Calculated properties

Conduction electrons in ordered SiSe1.5S0.5 (Cm) was studied in r2SCAN + SOC, where its 900 K Seebeck coefficient when doped to 1e+18 carriers per cubic centimeter equals -632 μV/K, its 900 K Seebeck coefficient when doped to 1e+19 carriers per cubic centimeter equals -435 μV/K, its 900 K Seebeck coefficient when doped to 1e+20 carriers per cubic centimeter equals -243 μV/K and its 900 K Seebeck coefficient when doped to 1e+21 carriers per cubic centimeter equals -96 μV/K.